| Crystal | System | Functional | Remark | Initial-state O 1s core-level binding energy shift relative to the O average in the defect-free film [eV] | O 1s binding energy shift in the initial-state approximation, relative to the same atom without the defect [eV] |
|---|---|---|---|---|---|
| low-density amorphous InGaZnO4 (5.53 g/cm³) | O atom (bonded to 1 Ga and 2 Zn; 3.20 Å from the defect) at an O vacancy holding two H (charge +2; as one H on metal and a hydroxyl; the missing O was bonded to 1 Ga and 2 Zn; nearest metals Ga at 2.1 Å, Zn at 2.2 Å, Zn at 2.5 Å, Zn at 3.3 Å and Ga at 3.9 Å) | r²SCAN | not checked against measurements; a learned potential made the glass; without the cell's charged background, about 0.2 eV higher per unit of positive charge; with the core hole its sign may differ | -0.32 | 0.14 |